Computed values

Zr$_3$Ti$_3$Ge$_2$Si (P$\bar{6}$2m) by DFT (r2SCAN) -> lightness (L*) 76, a* 4, b* 10, C* (CIELAB color) 11
BaNb$_2$Xe$_5$F$_{22}$ (Fmmm) by DFT (r2SCAN) -> ΔE(VB1–VB2) 0.12 eV
BaSnVF$_6$ (P1) by r2SCAN+SOC -> magnetocrystalline anisotropy constant 0.011 MJ/m³, magnetocrystalline anisotropy energy 0.0091 meV per magnetic atom, magnetization due to electron spin 0.25 T
Na$_4$NpS$_5$ (I4/m) by DFT (r2SCAN) -> volume 22 Å3/atom
Rh$_5$Zn$_2$Sn (I4/mmm) by DFT (r2SCAN) -> hyperbolic bandwidth 0.00 eV, average interband dielectric loss factor ε″ over the 800–2500 nm band 55
K2LiHgCl5 (Cmc21) by r2SCAN+rVV10 -> minimum Li–Cl interatomic distance 2.27 angstrom, minimum Hg–Cl interatomic distance 2.53 angstrom, minimum K–Cl interatomic distance 3.04 angstrom
Ni$_2$PtSb$_6$ (P$\bar{3}$1m) by DFT (r2SCAN) -> average partial charge on nickel by Bader partitioning -0.35 e, average partial charge on platinum by Bader partitioning -0.86 e, average partial charge on antimony by Bader partitioning 0.26 e
Cr$_2$SeS$_2$ (Immm) by DFT (r2SCAN) -> net spin moment 0.0 μB/atom
FePdGa$_2$ (P4/mmm) by DFT (r2SCAN) -> lightness (L*) 79, a* -1, b* 8, C* (CIELAB color) 8
Ba$_2$ZnBiAs (Cmc2$_1$) by r2SCAN+rVV10 -> reflectance at a wavelength of 450 nm 43 %, reflectance at a wavelength of 550 nm 42 %, reflectance at a wavelength of 633 nm 40 %, reflectance at a wavelength of 650 nm 40 %
Ba$_2$In$_4$GaSn$_3$ (P$\bar{4}$m2) by DFT (r2SCAN) -> volume 31 Å3/atom
C$_4$H$_6$CoN$_{14}$ (P$\bar{1}$) by r2SCAN+rVV10 -> net spin moment 0.0 μB/atom
CaTiF5 (C2/c) by r2SCAN+U -> energy separation between the spin-up and spin-down valence band maxima 4.16 eV, spin splitting between the conduction band edges 0.67 eV
Sc2AgIn5 (Pbam) by DFT (r2SCAN) -> Fermi-level density of states 0.36 per eV per atom
CaNi$_3$Ge$_2$ (P6/mmm) by DFT (r2SCAN) -> principal component of the electric field gradient at the calcium site 0.88 ×10²¹ V/m², EFG asymmetry parameter η at the Ca site 0.00, magnitude of C$_Q$(Ca) 0.866 MHz, highest Ca NQR frequency 0.185 MHz, principal component of the electric field gradient at the nickel site -2.57 ×10²¹ V/m², EFG asymmetry parameter η at the Ni site 0.01
MnPt5 (C2/m) by DFT (r2SCAN) -> ρλ along the worst axis 13.3 ×10⁻¹⁶ Ω m²